According to LAK on r2SCAN geometries, a Ga atom (bonded to 6 O at 1.89 to 2.16 Å) in amorphous InGaZnO4 quenched at 270 K/ps (defect-free, quenched sample 8) (remark: such values missed their lab check; a learned potential made the glass) has a NQCC C_Q for Ga-71 of -7.3 MHz.
At the LAK on r2SCAN geometries level, a Ga atom (bonded to 5 O at 1.89 to 2.10 Å) in a-InGaO (In:Ga = 1:5) (defect-free, quenched sample 1) (remark: such values missed their lab check; a learned potential made the glass) shows a NQCC C_Q for Ga-71 of 11.3 MHz.
According to HSE06 on r2SCAN geometries, a Ga atom (bonded to 4 O; 3.07 Å from the defect) at an O vacancy holding two H (charge +2; as one H on metal and a hydroxyl; the missing O was bonded to 3 Ga; nearest metals Ga at 1.6 Å, Ga at 2.0 Å, Ga at 2.7 Å, Ga at 3.4 Å and Ga at 3.4 Å) in a-GaZnO (Ga:Zn = 2:1) (remark: such values missed their lab check; a learned potential made the glass; includes a lasting rearrangement of the glass) has a NQCC C_Q for Ga-71 of 21.5 MHz.
At the HSE06 on r2SCAN geometries level, a Ga atom (bonded to 4 O; to 5 O without the defect; 2.62 Å from the defect) at interstitial H (charge -1; as H on metal; nearest metals In at 1.7 Å, Ga at 2.6 Å, Zn at 2.7 Å, Ga at 2.8 Å and Zn at 3.1 Å) in a-In–Ga–Zn–O with cation ratio In:Ga:Zn = 2:1:3 (remark: such values missed their lab check; a learned potential made the glass; usually not the lowest form at this charge; includes a lasting rearrangement of the glass) shows a NQCC C_Q for Ga-71 of 18.1 MHz.
According to r2SCAN, a Ga atom (with a share of the trapped electrons; neighbours O at 1.82, 1.90 and 1.90 Å; nearest metal Ga at 2.36 Å; 1.72 Å from the defect) at an O vacancy (charge 0; the missing O was bonded to 3 Ga; nearest metals Ga at 1.5 Å, Ga at 1.7 Å, Ga at 2.7 Å, Zn at 3.1 Å and Zn at 3.2 Å) in a-GaZnO (Ga:Zn = 1:1) (remark: such values missed their lab check; a learned potential made the glass) has a NQCC C_Q for Ga-71 of -18.4 MHz and a η (EFG) of 0.04.
At the HSE06 on r2SCAN geometries level, a Ga atom (bonded to 4 O; 3.28 Å from the defect) at an O vacancy holding two H (charge +2; as one H on metal and a hydroxyl; the missing O was bonded to 1 In, 2 Ga and 1 Zn; nearest metals Zn at 1.8 Å, In at 2.0 Å, Ga at 2.4 Å, Ga at 2.8 Å and Ga at 3.2 Å) in a-In–Ga–Zn–O with cation ratio In:Ga:Zn = 1:2:1 (remark: such values missed their lab check; a learned potential made the glass; includes a lasting rearrangement of the glass) shows a NQCC C_Q for Ga-71 of 39.8 MHz.
According to r2SCAN, a Ga atom (bonded to 5 O; 2.91 Å from the defect) at interstitial H (charge -1; as H on metal; nearest metals Ga at 1.6 Å, Ga at 2.4 Å, Ga at 2.9 Å, Ga at 3.0 Å and Zn at 3.1 Å) in a-GaZnO (Ga:Zn = 5:1) (remark: such values missed their lab check; a learned potential made the glass; usually not the lowest form at this charge; the sign means little, as η is near 1) has a NQCC C_Q for Ga-71 of 11.1 MHz and a η (EFG) of 0.94.
According to r2SCAN, a Ga atom (bonded to 5 O; 3.96 Å from the defect) at interstitial H (charge -1; as H on metal; nearest metals In at 1.9 Å, In at 2.0 Å, In at 2.2 Å, Zn at 2.9 Å and Ga at 3.2 Å) in a-In–Ga–Zn–O with cation ratio In:Ga:Zn = 2:2:1 (remark: such values missed their lab check; a learned potential made the glass; usually not the lowest form at this charge) has a NQCC C_Q for Ga-71 of 16.6 MHz and a η (EFG) of 0.07.